Cu2MgSnS4 (I-42m): theory against experiment

Band gap. Calculations give 2.08 eV with DD-RSH-CAM with spin-orbit coupling, 0.62 eV with r²SCAN, 0.27 eV with GGA-PBEsol, 0.33 eV with WC, 0.78 eV with mBJ, 2.11 eV with PBEsol0, 1.51 eV with HSE, 1.08 eV with TASK, 1.13 eV with TPSSh, 1.37 eV with r2SCANh, 1.48 eV with DD-r2SCANH with spin-orbit coupling, 0.17 eV with vdW-DF3-opt2, 1.59 eV with HSEsol and 1.62 eV with an optimally tuned hybrid with spin-orbit coupling. Measurements give 1.6 eV.